First-principles data

BLYP run on HfCoAl(101̄0) in P6̄2m, thickness t = 5.9 Å (remark: doubtful) finished: N(E) within ~0.2 eV of E_F = 0.951 states/eV per atom